DFT results

- TiV2RuN2 [#44]: PBEsol electronic density of states near the Fermi level (within about 0.2 eV) 0.642 states/eV per atom, Hill-averaged shear modulus GH 116.2 GPa, aggregate Young's modulus Y (VRH) 299.4 GPa, Drude ħω_p (rms average over x, y and z) 2.032 eV, orientationally averaged ρλ figure of merit 26.49 10⁻¹⁶ Ω m², Hill-averaged Poisson ratio 0.288
- ordered AgGaSe0.5S0.5Te [#5]: r2SCAN (remark: without LO-TO splitting) top zone-centre optical mode 319 cm-1
- Ti3MoAl4 [C2]: MACE-MPA-0 (machine-learned potential) softest optical mode frequency at q = 0 (negative if unstable) 70.73 cm-1
- Zn4SSeTe2 [Amm2]: LDA softest optical mode frequency at q = 0 (negative if unstable) 44.39 cm-1
- PtAu4 [#87], +0.75% biaxial strain in the (100) plane: HSE06 average volume per atom 17.1 Å³ per atom
- MgCd2Zn3Se6 [#8]: PBEsol E_form -0.70 eV atom⁻¹
- BeLiVO4 [I-4]: HSE06 theoretical Eg^dir 5.367 eV
- Hf2GaSb3 [#115]: OFR2 average volume per atom 21.6 Å³ per atom
- CaRhCoP2 [I-4m2], +1.5% shear strain between [110] and [001]: LDA net magnetization 0.13 Bohr magnetons per atom
- Cs2KNa3F6 [C2]: HSE06 theoretical bandgap 7.54 eV
- WHfNbO6 [P1], on the lattice of WHfTiO6: PBEsol (remark: without LO-TO splitting) top zone-centre optical mode 927 cm-1
- In5AlP2As4 [#146]: PBEsol hole effective mass (harmonic mean over directions) 0.088 m_e, Hill-averaged shear modulus GH 29.63 GPa, aggregate Young's modulus Y (VRH) 76.60 GPa, elastic stiffness constant C11 104.5 GPa, elastic stiffness constant C12 45.04 GPa, elastic stiffness constant C13 33.37 GPa
- FrLuTe2 [#194]: r2SCAN softest optical mode frequency at q = 0 (negative if unstable) 24.76 cm-1
- SnNbS3Se [#156]: r²SCAN+rVV10 crystallographic density Dx 4.862 g/cm³, average nearest-neighbor distance 2.549 Å, a-axis length 3.572 Å, unit-cell parameter c 11.96 Å, mean distance d_avg of the 6 nearest atoms from the Nb site 2.516 Å
- K2AcSbS4 [#10]: r2SCAN (remark: doubtful) me* 0.38 m_e
- ordered GaTe0.5S0.5 [#186], at 1 GPa: rVV10 theoretical Eg^dir 0.510 eV
- BaSrTiTe2Se2 [P21]: HSE06 average distance between each Se atom and its closest neighbour 2.345 Å, average distance between each Te atom and its closest neighbour 2.609 Å
- Ti3MoSi2 [Fmm2]: rVV10 electronic density of states near the Fermi level (within about 0.2 eV) 0.792 states/eV per atom
- Ta3In [P4/mmm]: PET-OMAD-S (machine-learned potential) softest optical mode frequency at q = 0 (negative if unstable) 119.2 cm-1
- CoNiAs [#189]: TM electronic density of states near the Fermi level (within about 0.4 eV) 0.821 states/eV per atom
- CrWCl4F2 [#2]: PBEsol E_form -1.29 eV atom⁻¹
- PbTiF6 [#225], +3% uniaxial strain along [001]: r2SCAN crystallographic density Dx 3.701 g/cm³, average nearest-neighbor distance 1.947 Å, shortest F–neighbor distance in the first coordination shell 1.875 Å, distance from fluorine to the furthest atom in its first coordination sphere 1.883 Å, average strain perpendicular to the loading direction -0.278 %
- CsBeBrCl2 [#9], -2.4% uniaxial strain along [100]: PBEsol ε(0) 5.4
- MgMn2Hg2Te5 [#44]: r2SCAN (remark: not the ground state) softest optical mode frequency at q = 0 (negative if unstable) 20.74 cm-1